DFT results

sX-LDA predicts that tetragonal LaPtAl₃ intermetallic (I4mm, no. 107) has a density of states within about 0.2 eV of the Fermi level of 0.407 states/eV per atom.
r²SCAN gives tetragonal RuNiCuAl₂ intermetallic (I4mm, no. 107) (uniaxial [110] strain of +2.4%, laterally clamped) a density of states within about 0.2 eV of the Fermi level of 0.432 states/eV per atom, a Drude plasma energy (mean over directions) of 5.102 eV, a resistivity times mean free path, ρλ (mean over directions) of 10.68 10⁻¹⁶ Ω m², an energy relative to the unstrained cell of 7.095 meV/atom and a uniaxial stress, positive in tension of 7.341 GPa.
DFT-LDA gives hexagonal Pt₃Au intermetallic (P6̄m2, no. 187) a density of states within about 0.2 eV of the Fermi level of 1.374 states/eV per atom and a mean Fermi velocity of 3.423 10⁵ m/s.
r²SCAN+rVV10 predicts that tetragonal titanium aluminum carbide TiAlC₂ (P4/mmm, no. 123) has a density of states within about 0.2 eV of the Fermi level of 0.514 states/eV per atom and a mean Fermi velocity of 4.464 10⁵ m/s.
rVV10 gives TiZrTaSe6 (P3m1) a density of states within about 0.2 eV of the Fermi level of 0.424 states/eV per atom, a shear modulus (Hill average) of 24.18 GPa, a Young's modulus (Hill average) of 59.98 GPa, an elastic constant C11 of 108.6 GPa, an elastic constant C12 of 25.53 GPa and an elastic constant C13 of 14.44 GPa.
LAK predicts that rhombohedral copper platinum oxide CuPtO₃ (R3̄, no. 148) has a density of states within about 0.2 eV of the Fermi level of 0.816 states/eV per atom.
GGA-PBEsol gives FeB-type HfSi (Pnma) (+0.5% biaxial strain in the (100) plane) a density of states within about 0.2 eV of the Fermi level of 0.220 states/eV per atom, an energy relative to the unstrained cell of 0.730 meV/atom and a mean in-plane stress, positive in tension of 1.435 GPa.
revTPSS gives rhombohedral BaNiGa₂ intermetallic (R3̄m, no. 166) a density of states within about 0.2 eV of the Fermi level of 0.758 states/eV per atom and a mean Fermi velocity of 4.301 10⁵ m/s.
HSE12+SOC gives tetragonal Au₂Sn intermetallic (I4/mmm, no. 139) a density of states within about 0.2 eV of the Fermi level of 0.225 states/eV per atom.
r²SCAN gives trigonal Ta₂Os intermetallic (P3̄m1, no. 164) a density of states within about 0.2 eV of the Fermi level of 0.359 states/eV per atom.
GGA-PBEsol gives Ir5Pt3 (P4/mmm) a density of states within about 0.2 eV of the Fermi level of 1.253 states/eV per atom, a shear modulus (Hill average) of 159.5 GPa, a Young's modulus (Hill average) of 414.3 GPa, an elastic constant C11 of 564.6 GPa, an elastic constant C12 of 210.2 GPa and an elastic constant C13 of 261.9 GPa.
OFR2 predicts that hexagonal nickel indium antimonide Ni₆InSb (P6̄m2, no. 187) has a density of states within about 0.2 eV of the Fermi level of 0.708 states/eV per atom.
HSE gives tetragonal WPtCd intermetallic (P4/nmm, no. 129) a density of states within about 0.2 eV of the Fermi level of 0.344 states/eV per atom, a shear modulus (Hill average) of 49.10 GPa, a Young's modulus (Hill average) of 133.4 GPa, an elastic constant C11 of 398.5 GPa, an elastic constant C12 of 77.56 GPa and an elastic constant C13 of 79.17 GPa.
r²SCAN gives tetragonal tantalum vanadium silicide Ta₂VSi₂ (P4/mbm, no. 127) a density of states within about 0.2 eV of the Fermi level of 0.633 states/eV per atom.
HSE gives rutile IrO₂ (+2% strain applied along the [110] axis) a density of states within about 0.2 eV of the Fermi level of 0.389 states/eV per atom.
PBEsol+SOC predicts that GeSiCSn (P3m1) (at 10 GPa) has a density of states within about 0.2 eV of the Fermi level of 0.063 states/eV per atom.